First-principles data

Ba4SbBiO [I4mm, #107] / r2SCAN / formation energy: -1.75 eV/atom
W4Ni9 [R-3m, #166] / MEAM (force field) (remark: doubtful: it relaxed to a cell whose proportions differ from the given one's by over 8%) / lowest optical phonon at the zone centre (negative if imaginary): 189.1 cm⁻¹
Y8P4TeSe3 [Imm2, #44] / r2SCAN / density of states within about 0.4 eV of the Fermi level: 0.365 states/eV per atom / energy of mixing from Y2PTe and Y2PSe in the P63/mmc structure: 7.296 meV/atom
AuGaSe2 [P42/m], (101) surface, 8.8 Å film / HSE06 / mean distance to the nearest neighbour: 2.379 Å / distance between the film's outermost nuclei: 8.445 Å / shortest distance between two atoms: 2.249 Å
Ni2AuSn2 [P3m1, #156] / r2SCAN / formation energy: -0.16 eV/atom
Pd3S4 [Fd-3m, #227], neutral Pd_i center, 56-atom supercell / r2SCAN / density of states within about 0.4 eV of the Fermi level: 0.412 states/eV per atom
Li3PS4 [Pmn21, #31], N_S center (site 2 of 3), substitution level 1/16 / evGW@r2SCAN (remark: doubtful) / calculated widest gap near the Fermi level: 2.877 eV
CsLi2Sb (100) surface [Pmmn, #59], 4.8 Å thick film / r2SCAN+SOC / electron affinity: 1.52 eV